DFT results

- intermetallic Ti7Mn2 [C2/m], +1.6% biaxial strain parallel to (001), zero out-of-plane strain: DFT-r2SCAN average nearest-neighbor distance 2.551 Å, shortest Ti–X distance (X in the first shell) 2.503 Å, longest Ti–X distance (X = first-shell neighbor) 3.089 Å
- intermetallic FeCo4Cu3 [Pmmm], +3% biaxial strain parallel to (100), zero out-of-plane strain: DFT-PBEsol average nearest-neighbor distance 2.496 Å, shortest Fe–X distance (X in the first shell) 2.506 Å, longest Fe–X distance (X = first-shell neighbor) 2.556 Å
- Ni3Ag3Ga2 [Pmmm], on the lattice of Ni3Cu3Ga2: DFT-r2SCAN average nearest-neighbor distance 2.463 Å, mean Ag-site bond distance (CN = 12) 2.551 Å
- carbon disulfide [Pa-3], +1.6% biaxial strain parallel to (001), zero out-of-plane strain: HSE06+D3 average nearest-neighbor distance 1.542 Å, shortest S–X distance (X in the first shell) 1.542 Å, longest S–X distance (X = first-shell neighbor) 1.542 Å
- intermetallic TaIr [Pnma]: DFT-r2SCAN (remark: doubtful) average nearest-neighbor distance 2.647 Å, a 5.317 Å, b lattice parameter 4.455 Å, unit-cell edge length c 5.488 Å
- Na3Ag3As2 [R-3m], on the lattice of Na3Ag3Sb2: DFT-HSE06 average nearest-neighbor distance 2.885 Å, mean As-site bond distance (CN = 3) 2.596 Å
- Na2InNiF8 (sodium indium nickel fluoride) [P2/m], constrained to the Ag2InNiF8 lattice: rev-vdW-DF2 average nearest-neighbor distance 2.006 Å, mean Na-site bond distance (CN = 6) 2.368 Å
- intermetallic Mo3Co3Ni2 [Pmm2], constrained to the Mo3Co3Pt2 lattice: DFT-PBEsol average nearest-neighbor distance 2.434 Å, mean Ni-site bond distance (CN = 12) 2.673 Å
- Y3PdZn2 [P4/mmm], +2.4% uniaxial strain along [001], other dimensions held: DFT-r2SCAN average nearest-neighbor distance 3.069 Å, shortest Zn–X distance (X in the first shell) 3.083 Å, longest Zn–X distance (X = first-shell neighbor) 3.622 Å
- ScGe2InTe5 [P3m1], on the lattice of ScGe2BiTe5: r²SCAN+rVV10 average nearest-neighbor distance 2.918 Å, mean In-site bond distance (CN = 6) 3.030 Å
- tin selenide [Pm-3m], constrained to the SnTe lattice: DFT-r2SCAN average nearest-neighbor distance 3.363 Å, mean Se-site bond distance (CN = 8) 3.363 Å
- lead iron tantalate [Pmm2], +2% strain along the [001] axis, no transverse cell relaxation: DFT-r2SCAN (remark: not the ground state) average nearest-neighbor distance 2.015 Å, shortest Pb–X distance (X in the first shell) 2.376 Å, longest Pb–X distance (X = first-shell neighbor) 3.285 Å
- C3H5N3O8 [Cmc21], -1.5% biaxial strain parallel to (001), zero out-of-plane strain: r²SCAN+D3(BJ) average nearest-neighbor distance 1.178 Å, shortest C–X distance (X in the first shell) 1.086 Å, longest C–X distance (X = first-shell neighbor) 1.087 Å
- Ca2GeS4 [P21/m], +2.4% strain along the [001] axis, no transverse cell relaxation: DFT-HSE06 average nearest-neighbor distance 2.387 Å, shortest Ca–X distance (X in the first shell) 2.830 Å, longest Ca–X distance (X = first-shell neighbor) 3.032 Å
- NaLi2AcP2 (sodium lithium actinium phosphide) [P-3m1], +1.6% strain along the [0001] axis, no transverse cell relaxation: DFT-HSE06 average nearest-neighbor distance 2.738 Å, shortest P–X distance (X in the first shell) 2.627 Å, longest P–X distance (X = first-shell neighbor) 3.166 Å
- CuO [P42/mmc], +3% shear strain between [001] and [100]: DFT-r2SCAN average nearest-neighbor distance 1.935 Å, shortest O–X distance (X in the first shell) 1.934 Å, longest O–X distance (X = first-shell neighbor) 1.939 Å
- HfSnMgN (hafnium tin magnesium nitride) [Cmcm], constrained to the HfSnZnN lattice: r²SCAN+rVV10 average nearest-neighbor distance 2.219 Å, mean Mg-site bond distance (CN = 2) 2.592 Å
- intermetallic PdIn5 [P4/mmm], +1.5% strain along the [110] axis, no transverse cell relaxation: DFT-r2SCAN average nearest-neighbor distance 2.841 Å, shortest In–X distance (X in the first shell) 2.799 Å, longest In–X distance (X = first-shell neighbor) 3.313 Å
- intermetallic YPd2Mg3 [P6/mmm], constrained to the YNi2Mg3 lattice: DFT-r2SCAN average nearest-neighbor distance 2.715 Å, mean Pd-site bond distance (CN = 6) 2.613 Å
- FrKNaSb [P-3m1], on the lattice of FrRbNaSb: DFT-HSE06 average nearest-neighbor distance 3.573 Å, mean K-site bond distance (CN = 11) 3.780 Å
- La2OsRhSi4 (lanthanum osmium rhodium silicide) [Amm2], +2% strain along the [100] axis, no transverse cell relaxation: DFT-r2SCAN average nearest-neighbor distance 2.611 Å, shortest Os–X distance (X in the first shell) 2.396 Å, longest Os–X distance (X = first-shell neighbor) 2.427 Å
- LiIn5S4Se4 [P-42m], +2% strain along the [110] axis, no transverse cell relaxation: DFT-r2SCAN average nearest-neighbor distance 2.508 Å, shortest Li–X distance (X in the first shell) 2.454 Å, longest Li–X distance (X = first-shell neighbor) 2.461 Å
- Zn3Ge (zinc germanide) [Pmmn], constrained to the Cu3Ge lattice: DFT-r2SCAN average nearest-neighbor distance 2.538 Å, mean Zn-site bond distance (CN = 12) 2.595 Å
- ordered Cd0.6Zn0.4Se0.4Te0.6 [R3m], sheared by +4.5% between the [1-100] and [0001] axes: DFT-r2SCAN average nearest-neighbor distance 2.628 Å, shortest Zn–X distance (X in the first shell) 2.452 Å, longest Zn–X distance (X = first-shell neighbor) 2.688 Å